Calculated properties

Within r2SCAN+rVV10, an unsupported (111) nanosheet comprising 4 cationic layers of orthorhombic Pca21-HfO₂ (polar along c, added OH⁻/H⁺ ion pairs at 1 per 45 Å² cell, anion on the positive face and cation on the negative) (remark: not checked against measurements) is found to have a spacing between cation layers 1 and 2 (counted from the polarization's positive face) of 2.949 Å, a spacing between cation layers 2 and 3 (counted from the polarization's positive face) of 2.937 Å and a spacing between cation layers 3 and 4 (counted from the polarization's positive face) of 2.925 Å.
An O atom (bonded to 1 In and 2 Ga; 3.48 Å from the defect) at an O vacancy holding two H (charge +2; as one H on metal and a hydroxyl; the missing O was bonded to 2 In and 1 Zn; nearest metals In at 2.1 Å, In at 2.1 Å, Zn at 2.6 Å, Zn at 3.6 Å and Zn at 3.6 Å) in amorphous InGaZnO4 of low density (5.53 g/cm³) was studied in HSE06 on r2SCAN geometries (remark: such values missed their lab check; a learned potential made the glass), where its quadrupole coupling C_Q of ¹⁷O equals 5.88 MHz.
Within HSE06-D3(BJ)//r2SCAN+rVV10, RuO4 adsorbed on a full inhibitor layer of 1,3-dimethylimidazol-2-ylidene (bound by IMe + H* → C5H9N2*; 0.7 per nm²) on methylated amorphous SiO₂ with 2.8 Si-CH₃/nm² and 1.4 OH/nm² (model of SiOCH) (1.45 nm² of surface per supercell) (remark: not checked against measurements; one patch of a glass that a learned potential made; the slab may have a lower form) is found to have a molecular adsorption energy (negative if bound) of -0.48 eV.